reaction Ru(tmm)(CO)3(g) + 4 NH3(g) → Ru(s) + 4 HCN(g) + 3 CO(g) + 7 H2(g), tmm: trimethylenemethane by CCSD(T) with measured sublimation enthalpies -> reaction enthalpy at 298 K 7.98 eV
reaction Rh(acac)(CO)2(g) + 3/4 chd(g) → Rh(s) + 5/4 C6H6(g) + 4 CO(g) + 11/4 H2(g), acac: acetylacetonate, chd: 1,3-cyclohexadiene by ωB97M-V with measured sublimation enthalpies (remark: this method missed its lab check) -> reaction enthalpy at 298 K 2.09 eV
Mo(PF3)6 (g) + 18 HCOOH (g) = Mo (s) + 18 CO2 (g) + 6 PH3 (g) + 18 HF (g) by ωB97M-V with measured sublimation enthalpies (remark: this method missed its lab check) -> reaction enthalpy at 298 K 9.90 eV
reaction Co(CO)3(NO)(g) + 2 SiH3N(CH3)2(g) → CoSi2(s) + 2 CH3NCH2(g) + 3 CO(g) + 4 H2(g) + NO(g) by ωB97M-V with measured sublimation enthalpies and rev-vdW-DF2's formation energy of the solid (remark: this method missed its lab check) -> reaction enthalpy at 298 K 1.64 eV
reaction TiCpCl3(g) + 21/2 SiH2Cl2(g) → TiSi2(s) + CpH(g) + 7 SiHCl3(g) + 3/2 SiCl2(g) + 13/2 H2(g) by CCSD(T) with measured sublimation enthalpies and rev-vdW-DF2's formation energy of the solid -> reaction enthalpy at 298 K 2.03 eV
reaction 5/2 [AlCl3]2(g) + TiF4(g) + 13/2 H2(g) → Al3Ti(s) + 2 AlClF2(g) + 13 HCl(g) by ωB97M-V with measured sublimation enthalpies and rev-vdW-DF2's formation energy of the solid (remark: this method missed its lab check) -> reaction enthalpy at 298 K 15.15 eV
the reaction RuH2(PF3)4(g) + SiCl4(g) + H2(g) → RuSi(s) + 4 PF3(g) + 4 HCl(g) by CCSD(T) with measured sublimation enthalpies and rev-vdW-DF2's formation energy of the solid -> reaction enthalpy at 298 K 3.96 eV
reaction Ti(CH3)Cl3(g) + [AlCl3]2(g) + 7/2 H2(g) → TiAl(s) + Al(CH3)Cl2(g) + 7 HCl(g) by ωB97M-V with measured sublimation enthalpies and rev-vdW-DF2's formation energy of the solid (remark: this method missed its lab check) -> reaction enthalpy at 298 K 7.18 eV
reaction 3 Ir(Me-amd)(CO)2(g) + 5/2 Si2H6(g) → Ir3Si5(s) + 3 CH3CHNCH3(g) + 3 HCN(g) + 6 CO(g) + 9 H2(g), Me-amd: N,N'-dimethylacetamidinate by CCSD(T) with measured sublimation enthalpies and rev-vdW-DF2's formation energy of the solid -> reaction enthalpy at 298 K -0.12 eV
the reaction 2 Ni(iPr-dad)2(g) + SiCl4(g) → Ni2Si(s) + 4 CH3CN(g) + 10 C2H4(g) + 4 HCN(g) + 2 H2(g) + 4 HCl(g), iPr-dad: 1,4-diisopropyl-1,4-diazabutadiene by ωB97M-V with measured sublimation enthalpies and rev-vdW-DF2's formation energy of the solid (remark: this method missed its lab check) -> reaction enthalpy at 298 K 15.44 eV
reaction TaI5(g) + 7/3 [AlI3]2(g) + 7 H2(g) → Al3Ta(s) + 5/3 AlI3(g) + 14 HI(g) by ωB97M-V with measured sublimation enthalpies and rev-vdW-DF2's formation energy of the solid (remark: this method missed its lab check) -> reaction enthalpy at 298 K 11.97 eV
reaction 2 Co(EtCp)2(g) + 9 Al(CH3)3(g) + 47/2 H2(g) → Co2Al9(s) + 14 C2H4(g) + 27 CH4(g) by ωB97M(2) with measured sublimation enthalpies and rev-vdW-DF2's formation energy of the solid (remark: the same calculation in ωB97M-V missed its lab check) -> reaction enthalpy at 298 K -12.51 eV
reaction Ni(CH2CHCH2)Cp(g) + 6 SiH2Cl2(g) → NiSi2(s) + CpH(g) + 4 SiHCl3(g) + CH3CHCH2(g) + 3 H2(g) by ωB97M(2) with measured sublimation enthalpies and rev-vdW-DF2's formation energy of the solid (remark: the same calculation in ωB97M-V missed its lab check) -> reaction enthalpy at 298 K -1.15 eV
the reaction IrH(CO)4(g) + 4 O3(g) → Ir(s) + 4 CO2(g) + 1/2 H2(g) + 4 O2(g) by ωB97M(2) with measured sublimation enthalpies (remark: the same calculation in ωB97M-V missed its lab check) -> reaction enthalpy at 298 K -16.75 eV
the reaction Co(acac)3(g) + AlH(CH3)2(g) → CoAl(s) + 11/5 CH2CCHCCH(g) + 6 CO(g) + 48/5 H2(g), acac: acetylacetonate by ωB97M(2) with measured sublimation enthalpies and rev-vdW-DF2's formation energy of the solid (remark: the same calculation in ωB97M-V missed its lab check) -> reaction enthalpy at 298 K 15.02 eV
reaction 3 Rh(CH2CHCH2)3(g) + 4 SiH4(g) → Rh3Si4(s) + 9 CH3CHCH2(g) + 7/2 H2(g) by ωB97M(2) with measured sublimation enthalpies and rev-vdW-DF2's formation energy of the solid (remark: the same calculation in ωB97M-V missed its lab check) -> reaction enthalpy at 298 K -10.86 eV
reaction CoH(PF3)4(g) + SiH3CH3(g) → CoSi(s) + 4 PF3(g) + 3/2 H2(g) + CH4(g) by ωB97M-V with measured sublimation enthalpies and rev-vdW-DF2's formation energy of the solid (remark: this method missed its lab check) -> reaction enthalpy at 298 K -0.74 eV
reaction MoF6(g) + 7 SiH2I2(g) → MoSi2(s) + 3/2 SiF4(g) + 7/2 SiI4(g) + 7 H2(g) by ωB97M-V with measured sublimation enthalpies and rev-vdW-DF2's formation energy of the solid (remark: this method missed its lab check) -> reaction enthalpy at 298 K -10.18 eV
reaction NiCp(NO)(g) + 1/2 Si2Cl6(g) + 9/2 H2(g) → NiSi(s) + CpH(g) + 3 HCl(g) + NH3(g) + H2O(g) by ωB97M(2) with measured sublimation enthalpies and rev-vdW-DF2's formation energy of the solid (remark: the same calculation in ωB97M-V missed its lab check) -> reaction enthalpy at 298 K -1.59 eV